DFT results

tetragonal Ba₂Lu₂O₅ (P4/mmm, No. 123), Sc dopant on a Lu site, 1 in 8 / HSE06 hybrid DFT / calculated largest spacing between adjacent energy levels near the Fermi level: 3.602 eV / calculated HOMO-LUMO gap: 3.602 eV
orthorhombic manganese(II) titanate (MnTiO₃) (Pnma, No. 62), (001) surface plane, 10.2 Å film / r2SCAN meta-GGA (remark: not the ground state) / largest single-site spin moment (m_max): 4.511 μ_B